the gas-phase ion-pair formation e⁻ + W(CO)5(CNMe) → W(CO)5⁺ + CNMe⁻ (as loosely held pieces) + e⁻, CNMe: methyl isocyanide; r2SCAN-D4//ωB97X-D3(BJ) (remark: not checked against measurements); thermochemical threshold at 0 K 10.89 eV
reaction SiClBrI(g) + e⁻ → SiBrI⁺(g) + Cl(g) + 2e⁻; ωB97M-V//ωB97X-D3(BJ) (remark: not checked against measurements); thermochemical threshold at 0 K 11.81 eV
AlHF* → AlH* + F* on W(110); harmonic transition-state theory on r2SCAN+rVV10//rev-vdW-DF2 (remark: the same calculation in rev-vdW-DF2 missed its lab check on barriers); log10(k1/s⁻¹), forward step, T = 200 °C -1.0; log10(k1/s⁻¹), forward step, T = 300 °C 1.3; log10(k1/s⁻¹), forward step, T = 400 °C 2.9; log10 of the reverse reaction rate per site in s⁻¹ at unit coverages and 300 °C 10.1
amorphous HfO2 with 6.7 OH per nm², reaction O-H* + SiMe3(NMe2) → O-SiMe3* + HNMe2 (SiMe3(NMe2) = (dimethylamino)trimethylsilane), 1.19 nm² cell, gas at 10 Pa; transition-state theory on r2SCAN+rVV10 (remark: not checked against measurements; one patch of a glass that a learned potential made; other bonds change too); Arrhenius-form activation energy for release of the gaseous product from the surface at 250 °C 0.59 eV; log₁₀ of the Arrhenius prefactor for desorption of the gaseous reaction product, in s⁻¹, at 250 °C 16.7; log10 k_des (k_des in s⁻¹) for the gaseous product at 250 °C 11.0
Os (space group P6_3/mmc, No. 194), free-standing (11-20) slab, 0.41 nm thick,, 3 ML, T = 300 K, I ∥ [1-100]; PBEsol on rescaled r2SCAN geometries (remark: not checked against measurements; functionals differ widely on its moments); Sharvin conductance per width GSh/W at a Fermi-level offset of -0.2 eV 4.00 G₀/nm; Sharvin conductance per width GSh/W at a Fermi-level offset of -0.1 eV 4.66 G₀/nm; Sharvin conductance per width GSh/W at a Fermi-level offset of +0.1 eV 5.82 G₀/nm; Sharvin conductance per width GSh/W at a Fermi-level offset of +0.2 eV 5.62 G₀/nm
YCu2Si2 (space group I4/mmm, No. 139); r2SCAN + Boltzmann transport (remark: this method missed its lab check); electron-phonon resistivity at 673 K along [100] 24.3 μΩ cm; electron-phonon resistivity at 673 K along [001] 24.0 μΩ cm; directionally averaged electron-phonon resistivity at 673 K 24.2 μΩ cm
free-standing α-Al2O3(0001) thin film (corundum, R-3c, 8 cation layers), indices referred to a 4.8 × 4.8 × 13.0 Å cell, 1 × (2 N substituting for 3 O) per 20 Å² surface cell on each side; one-shot HSE06 on r2SCAN+rVV10 orbitals and geometries (remark: not checked against measurements; it may have no barrier to the lower form; only metastable); surface energy (mean of both faces, relative to the crystal and free NH3 and H2O at 0 K) 7.56 J/m²; energy relative to the bulk α (corundum, R-3c) phase and free NH3 and H2O at 0 K 1152.0 meV per cation; total energy change from the clean film per replacement of 3 O by 2 N, with NH3 uptake and H2O release (exothermic if negative) 7.089 eV; ionization energy shift with respect to the bare film (referenced to the bulk band edge, average of both faces) 1.43 eV
CH3C(CH2)CH3(ads) → CH3C(CH2)CH2(ads) + H(ads) on Al-terminated RuAl(100); harmonic transition-state theory on r2SCAN+rVV10//rev-vdW-DF2 (remark: the same calculation in rev-vdW-DF2 missed its lab check on barriers); log10(k1/s⁻¹), forward step, T = 200 °C 1.5; log10(k1/s⁻¹), forward step, T = 300 °C 3.5; log10(k1/s⁻¹), forward step, T = 400 °C 4.9; log10 of the reverse reaction rate per site in s⁻¹ at unit coverages and 300 °C 0.6; reactive sticking coefficient at 300 °C (log10) -8.1